Calculated properties

Calculations on F on N's site next to P on N's site in wurtzite GaN [P63mc] (charge +2, Cs symmetry, atom: the defect's F, with 4 Ga as neighbours) with r2SCAN yield a largest principal self-force constant with all other atoms frozen of 4.90 eV/Å², an on-site force constant along the intermediate principal axis (all other atoms fixed) of 3.59 eV/Å² and an on-site force constant along the softest direction (all other atoms fixed) of 2.96 eV/Å².
With r2SCAN molecular dynamics, we obtain for the recoil ejection of SiF2 from the surface of α-quartz SiO2(0001) with 9.7 geminal silanols per nm², then modified (OH replaced by F: 6.3 per nm²) (kick along the outward normal to the group SiF2 as a whole, which has 2 Si-O bonds to the surface and whose Si lies 1.28 Å below the highest atom, 1.44 nm² cell at 0 K, one trajectory after a recoil of 17.77 eV, the departing fragment being the kicked atoms with any ligands that hung on them, less any that have broken away) (remark: may be off, as the trajectory didn't conserve energy well) an E_kin,n of the outgoing fragment at 278.23 fs of 0.19 eV and an E_kin,n of the outgoing fragment at 344.23 fs of 0.37 eV.